Simulation summary

Task: estimate the ωB97M-V/C-PCM//B3LYP-D4 result for the aqueous cleavage of the Ge-Si bond of Ge(SiH3)2(OH)-SiH3 (a cluster model of SiGe) by HF2⁻ with NH4⁺ (3 further explicit waters, etchant at 1 mol/L, its parts already together, direct path with no adduct) (remark: this method missed its lab check; no saddle was found, so a constrained structure stands in for it; in ωB97M-V/SMD it lies below a neighboring minimum, so is no barrier from that side).
Answer: free energy ΔG at 25 °C of the first activated complex, in which Ge-F forms as Ge-Si breaks, taking the separated reactants as zero 156.5 kJ mol⁻¹

Task: estimate the ωB97M-V/C-PCM//B3LYP-D4 result for Si(SiH<sub>3</sub>)<sub>2</sub>F-SiH<sub>3</sub> + HF + H<sub>3</sub>O⁺ (aqueous Si–Si cleavage, Si cluster model) (3 further explicit waters, etchant at 1 mol/L, its parts already together, associative path) (remark: this method missed its lab check; in ωB97M-V/SMD it lies below a neighboring minimum, so is no barrier from that side).
Answer: free energy of activation from the separated reactants to the first transition state at 25 °C (Si–F bond formation with 2 hydrogen transfers) 71.3 kJ mol⁻¹

Q: What does PBE0-D3(BJ)/SMD//B3LYP-D4 give for neutral-water cleavage of the Si-Si bond in SiH<sub>3</sub>-SiH<sub>3</sub>, a cluster model for silicon, in the aqueous phase (4 further explicit waters, in pure water, associative path) (remark: this method missed its lab check; in ωB97M-V/SMD it lies below a neighboring minimum, so is no barrier from that side)?
A: The free energy of activation from the separated reactants to the first transition state at 25 °C (Si–O bond formation with 2 hydrogen transfers) is 106.1 kJ mol⁻¹.

Q: What does ωB97M-V/SMD//B3LYP-D4 give for OH⁻ attack, with N(CH<sub>3</sub>)<sub>4</sub>⁺, on the Si-Si bond of SiF<sub>2</sub>-Si in water, at an edge site of a ten-atom Si cluster capped with H that models a Si(100) surface (3 further explicit waters, etchant at 1 mol/L, its parts already together, associative path) (remark: this method missed its lab check; no saddle was found, so a constrained structure stands in for it)?
A: The Gibbs energy of activation for TS1 measured from the separated reactants (Si-O formation and H transfer, 25 °C) is 33.9 kJ mol⁻¹.

Task: estimate the PBE0-D3(BJ)/SMD//B3LYP-D4 result for the scission of the Si-N bond of SiF<sub>3</sub>-N(SiH<sub>3</sub>)<sub>2</sub> (a Si3N4 model cluster) by OH⁻ in aqueous solution (6 further explicit waters, etchant at 1 mol/L, associative path) (remark: this method missed its lab check; no saddle was found, so a constrained structure stands in for it).
Answer: free energy of activation from the separated reactants to the first transition state at 25 °C (Si–O bond formation with 2 hydrogen transfers) 33.0 kJ mol⁻¹

Task: estimate the ωB97M-V/C-PCM//B3LYP-D4 result for the aqueous cleavage of the Si-As bond of SiF3-AsH2 (a cluster model of arsenic-doped silicon) by OH⁻ (3 further explicit waters, etchant at 1 mol/L, associative path) (remark: this method missed its lab check; no saddle was found, so a constrained structure stands in for it).
Answer: Gibbs energy of activation for TS1 measured from the separated reactants (Si-O formation and H transfer, 25 °C) 47.7 kJ mol⁻¹

Task: estimate the ωB97M-V/SMD//B3LYP-D4 result for hydrolysis of the Si–O bond in the SiO<sub>2</sub> cluster model SiF<sub>3</sub>-OSi(OH)<sub>3</sub> by H2O in aqueous solution (4 further explicit waters, in pure water, associative path) (remark: this method missed its lab check; the vibrations don't confirm a saddle).
Answer: ΔG‡(TS1) vs. separated reactants (Si–O formation, 25 °C) 22.3 kJ mol⁻¹

Task: estimate the LC-ωPBE-D3(BJ)/SMD//B3LYP-D4 result for the aqueous oxidation of the Si-Si bond of SiH2-SiH2 in the ring SiH2(SiH2)5 (a cluster model of amorphous silicon) by H2O2 (3 further explicit waters, etchant at 1 mol/L, multistep oxidation) (remark: this method missed its lab check; in ωB97M-V/SMD it lies below a neighboring minimum, so is no barrier from that side).
Answer: free energy of activation from the separated reactants to the first transition state at 25 °C (Si–O bond formation with 2 hydrogen transfers) 109.1 kJ mol⁻¹

Q: What does r²SCAN-D4/SMD//B3LYP-D4 give for the aqueous-phase hydrolysis of the Si-O linkage by H<sub>3</sub>O⁺ in the SiF<sub>3</sub>-OSiH<sub>3</sub> cluster representing SiO<sub>2</sub> (no further explicit waters, etchant at 1 mol/L, associative path) (remark: this method missed its lab check; with so few waters the separated reactants lie too high, so the etchant seems too reactive)?
A: The Gibbs energy of activation for TS1 measured from the separated reactants (Si-O formation and H transfer, 25 °C) is 111.0 kJ mol⁻¹, the relative Gibbs energy of the intermediate adduct (25 °C, separated reactants taken as zero) is 69.3 kJ mol⁻¹, the G(TS2) − G(separated reactants) for Si–O bond breaking with H transfer at 25 °C is 107.5 kJ mol⁻¹ and the Gibbs free energy change from the separated reactants to the product complex at 25 °C is 51.6 kJ mol⁻¹.

Task: estimate the LC-ωPBE-D3(BJ)/SMD//B3LYP-D4 result for the Si-Si bond scission of the C-doped Si model cluster SiF<sub>3</sub>-SiH<sub>2</sub>CH<sub>3</sub> by HF<sub>2</sub>⁻ in water (3 further explicit waters, etchant at 1 mol/L, associative path) (remark: this method missed its lab check).
Answer: ΔG‡(TS1) vs. separated reactants (Si–F formation, 25 °C) 22.4 kJ mol⁻¹, Gibbs free energy of the first intermediate (adduct) relative to the separated reactants at 25 °C -8.8 kJ mol⁻¹, Gibbs energy change from the separated reactants to transition state 2 (formation of the Si–F bond accompanied by hydrogen transfer) at 25 °C 24.4 kJ mol⁻¹, ΔG(separated reactants → adduct Int2) at 25 °C 18.8 kJ mol⁻¹, Gibbs energy of the third transition state relative to the separated reactants (Si-Si breaks and 2 H transfers, 25 °C) 93.2 kJ/mol and Gibbs free energy change from the separated reactants to the product complex at 25 °C -134.2 kJ mol⁻¹

Task: estimate the r²SCAN-D4/SMD//B3LYP-D4 result for aqueous-phase silicon–nitrogen bond hydrolysis assisted by H<sub>3</sub>PO<sub>4</sub> in silicon nitride modeled as the Si(NH<sub>2</sub>)F<sub>2</sub>-N(SiH<sub>3</sub>)<sub>2</sub> cluster (3 further explicit waters, etchant at 1 mol/L, associative path) (remark: this method missed its lab check).
Answer: ΔG‡(TS1) vs. separated reactants (Si–O formation, 25 °C) 32.0 kJ mol⁻¹

Q: What does ωB97M-V/SMD//B3LYP-D4 give for the aqueous-phase oxidation of SiH<sub>2</sub>(GeH<sub>3</sub>)-GeH<sub>3</sub> (a model cluster for SiGe) with H<sub>2</sub>O<sub>2</sub> at the Si-Ge bond (6 further explicit waters, etchant at 1 mol/L, multistep oxidation) (remark: this method missed its lab check; in ωB97M-V/SMD it lies below a neighboring minimum, so is no barrier from that side)?
A: The Gibbs energy of activation for TS1 measured from the separated reactants (Si-O formation and H transfer, 25 °C) is 89.5 kJ mol⁻¹.